Formula	Symmetry	Case	Method	Result
TiVO4 (titanium vanadium oxide)	Cmmm	(100) surface, 12.8 Å slab	DFT (LDA)	mean distance to the nearest neighbour 1.819 Å; distance between the film's outermost nuclei 12.39 Å; shortest distance between two atoms 1.722 Å
(11-20)-oriented ordered Hf0.5Zr0.5N surface	P-6m2	9.5 Å slab	DFT-PBE	mean distance to the nearest neighbour 2.185 Å; distance between the film's outermost nuclei 7.925 Å; shortest distance between two atoms 2.074 Å
LuTaO4 (lutetium tantalum oxide)	Pc	(010) surface, 5.1 Å slab	DFT-PBE	mean distance to the nearest neighbour 1.953 Å; distance between the film's outermost nuclei 4.369 Å; shortest distance between two atoms 1.842 Å
W2Ag	P-3m1	(11-20) surface, 4.6 Å film	DFT-PBE	mean distance to the nearest neighbour 2.596 Å; distance between the film's outermost nuclei 3.031 Å; shortest distance between two atoms 2.560 Å
Pd	-	slab model of the (001) surface, thickness ~14 Å, Pt replacing the outermost Pd atoms	DFT-PBE	mean distance to the nearest neighbour 2.769 Å; height between the outermost atoms 11.74 Å; distance from a replaced site to the nearest atom of the rest of the film 2.756 Å
PtCuAl3	P3m1	(11-20) surface, 8.5 Å film	DFT-PBE	mean distance to the nearest neighbour 2.499 Å; distance between the film's outermost nuclei 6.536 Å; shortest distance between two atoms 2.461 Å
YScN2 (yttrium scandium nitride)	P4/mmm	(110) surface, 7.0 Å slab	DFT-PBEsol	mean distance to the nearest neighbour 2.253 Å; distance between the film's outermost nuclei 4.739 Å; shortest distance between two atoms 2.167 Å
(110)-oriented zinc-blende HfC surface	-	5.3 Å slab	DFT-PBEsol	mean distance to the nearest neighbour 2.102 Å; distance between the film's outermost nuclei 3.407 Å; shortest distance between two atoms 2.097 Å
(11-20)-oriented In2SiS surface	R3m	4.3 Å slab	DFT (LDA)	mean distance to the nearest neighbour 2.501 Å; distance between the film's outermost nuclei 3.268 Å; shortest distance between two atoms 2.466 Å
MgTa2O6	P42/mnm	(001) surface, 9.2 Å film	DFT-PBEsol	mean distance to the nearest neighbour 1.888 Å; distance between the film's outermost nuclei 8.430 Å; shortest distance between two atoms 1.849 Å
TaNbAsP	Imm2	(010) surface, 3.4 Å film	DFT-PBE	mean distance to the nearest neighbour 2.458 Å; distance between the film's outermost nuclei 4.779 Å; shortest distance between two atoms 2.416 Å
CuInTe2	I-42d	(110) surface, 4.3 Å film	DFT (LDA)	mean distance to the nearest neighbour 2.535 Å; distance between the film's outermost nuclei 2.757 Å; shortest distance between two atoms 2.459 Å
Si3CGe2	Imm2	(100) surface, 7.3 Å film	DFT-PBE	mean distance to the nearest neighbour 2.041 Å; distance between the film's outermost nuclei 6.197 Å; shortest distance between two atoms 1.804 Å
TiSi	-	(010) film, about 13 Å thick, with Ta for the outermost Ti	DFT-PBE	mean distance to the nearest neighbour 2.634 Å; height between the outermost atoms 10.74 Å; distance from a replaced site to the nearest atom of the rest of the film 2.634 Å
(001)-oriented alpha-cristobalite GeO2 surface	P41212	5.5 Å slab	DFT-PBE	mean distance to the nearest neighbour 1.732 Å; distance between the film's outermost nuclei 5.253 Å; shortest distance between two atoms 1.662 Å
ordered Hf0.5Zr0.5Se3	Pm	freestanding sheet, layer number N = 1	PBE+D3(BJ)	mean distance to the nearest neighbour 2.558 Å; height between the outermost atoms 6.188 Å; lattice constant a 3.715 Å; lattice constant b 5.371 Å